* excess Pd atom in non-crystalline Ir₄₅Ta₅₅, optimized from starting points in the largest free-volume pockets, avg. over sites: DFT-r2SCAN (remark: a learned potential made the glass) Bader charge of Pd (at the easiest hop's saddle) -0.80 e, Bader volume of Pd (at the easiest hop's saddle) 17.0 Å³, magnetic moment of Pd (at the easiest hop's saddle) 0 μB, distance from Pd to its nearest atom (at the easiest hop's saddle) 2.50 Å
* cubic Y₂O₃ (Ia-3, No. 206), defect pair of a Ge-for-Y substitution and a Si-for-Y substitution, charge +1, spin 1/2, on the Y site with 6 O at a mean 2.28 Å and the Y site with 6 O at a mean 2.28 Å, about C1 symmetry, nucleus: O with 1 Ge at 1.85 Å and 3 Y at 2.36 to 2.48 Å, 1.85 Å from the atom with the most spin: r2SCAN on HSE06 geometries (remark: this charge is never the stable one; in a test radical the isotropic part was over 25% off the all-electron value) isotropic ¹⁷O hyperfine coupling a -29.9 MHz, axial ¹⁷O hyperfine coupling b (A∥ = a + 2b) -9.11 MHz
* orthorhombic Sb₂Se₃, N interstitial: r2SCAN+rVV10 with HSE06 band edges (remark: a lower state may be missing; a further charge may be stable) highest stable charge 3 e, lowest stable charge -3 e
* a-In₂O₃, In atom (bonded to 6 O at 2.07 to 2.34 Å), pristine structure from quench run 6: DFT-r2SCAN (remark: such values missed their lab check, which had only other elements; a learned potential made the glass) quadrupole coupling C_Q of ¹¹⁵In 182 MHz, field-gradient asymmetry η 0.57
* the first transition state in the aqueous oxidation of the Ge-Ge bond of Ge(OH)2F-GeH3 (a cluster model of germanium) by peracetic acid, 3 further explicit waters, etchant at 1 mol/L, multistep oxidation; at this point: Ge-O forms and 2 H transfers: ωB97M-V/SMD//B3LYP-D4 Ge-Ge Wiberg bond order (bond to the leaving group) 0.90, intrinsic atomic orbital charge on the central Ge 1.36 e, intrinsic atomic orbital charge on the leaving Ge 0.28 e, Ge-O Wiberg bond order (forming bond) 0.26
* the gas-phase oxidative addition Mo(CH2CHCHCH2)2 + SiH2Cl2 → MoH(CH2CHCHCH2)2(SiHCl2): ωB97X-D3(BJ) (remark: the bond is only partly broken in the product) reaction entropy at 298 K and 1 bar -200.0 J/(mol K), zero-point contribution to the reaction enthalpy 13.4 kJ/mol
* interstitial O near the interface of amorphous Al2O3 on amorphous InGaZn4O7, 0.7 Å into the amorphous Al2O3 from interface 1, bonded to 1 Al + 3 Zn at charge +1, bonded to 1 Al + 1 Ga + 1 Zn at charge -2: TASK (remark: one site in one model; the defect moves or rebonds away from this site; not converged with the cell's size; its depth differs with its charge; the same calculation in HSE06 missed its lab check) effective correlation energy U (charge 0) -0.25 eV
* aqueous conversion of [In(C4H4O6)(OH)(H2O)4] (octahedral, singlet, ligand bound by 1 carboxyl O, protonated at alcohol O ×2) to [In(C4H4O6)(OH)(H2O)3] (octahedral, singlet, ligand bound by 1 alcohol OH and 1 carboxyl O, protonated at alcohol O and coordinated alcohol O), balanced by liquid water; ligand, in any protonation state: L-tartrate: LC-ωPBE-D3(BJ)/SMD//B3LYP-D4 with no outer waters (remark: not checked against measurements) standard Gibbs energy change at 25 °C 0.4 kJ/mol
* 4H-SiC, defect pair of an Al-for-Si substitution and a Ge-for-Si substitution, 4H polytype, charge 0, spin 1/2, on the hexagonal site of Si and the hexagonal site of Si, about C1 symmetry, nucleus: Al with 4 C at 1.96 to 2.01 Å, part of the defect, 2.01 Å from the atom with the most spin: DFT-HSE06 (remark: probably depends on the cell's size; the isotropic part lacks core polarization) principal ²⁷Al hyperfine value (smallest in size) -17.8 MHz, principal ²⁷Al hyperfine value (middle in size) -40.1 MHz, principal ²⁷Al hyperfine value (largest in size) -41.0 MHz
* single Co adatom on a coherently strained Re bilayer on a substrate of Ru(0001): r2SCAN+rVV10 (remark: this method missed its lab check on metal adatoms; the added element's arrangement is assumed) adsorption energy from the free atom (negative if bound) -4.068 eV
* β-Si₃N₄(0001) surface with 6.0 NH₂ groups and 6.0 NH groups per nm², etch step (*N)TiF3 + H2O(g) → *NH + TiF3(OH)(g) (H2O breaking the last Ti-N back bond; once the site has reacted with 2 HF; Ti in place of the reacting Si atom; the site also has a dative bond to *NH; the site also has a dative bond to *NH2), 1.50 nm² supercell: r2SCAN+rVV10 (remark: the reference surface relaxed to a lower form) highest occupied level of the slab (before the step, relative to vacuum) -4.93 eV, lowest unoccupied level of the slab (before the step, relative to vacuum) -2.52 eV
* a-Al₂O₃/bixbyite In₂O₃(001), Al atom (bonded to 4 O at 1.73 to 1.85 Å; 1.9 Å from the defect's centre; 0.9 Å into the amorphous Al2O3 from the interface) at an O vacancy (charge +2; 0.1 Å into the amorphous Al2O3 from the interface) in a stack: PBEsol ΔSCF on HSE06 geometries (remark: atoms' shifts narrowly missed their lab check; one small model of the interface; includes a wider rearrangement of the stack; the frozen core made Al's shifts 12% off in test molecules) core-level Al 2p binding-energy shift (relative to the mean line inside the amorphous Al2O3 without the defect) 0.49 eV, initial-state part of the Al 2p shift (relative to the mean line inside the amorphous Al2O3 without the defect) 0.65 eV, final-state (screening) part of the Al 2p shift (relative to the mean line inside the amorphous Al2O3 without the defect) -0.16 eV